- LaPdCuSn2(010) [P21/m], 8.9 Å film: r²SCAN vacuum work function 4.08 eV